Computed values

formula; space group; system; functional; N(E) within ~0.2 eV of EF [states/eV per atom]; spin polarization near EF [%]; largest atomic spin magnetic moment [μB]
Mn3FePt4; No. 123; on the lattice of Mn3FeCo4; hybrid DFT (HSE06); 0.335; -41.90; 4.003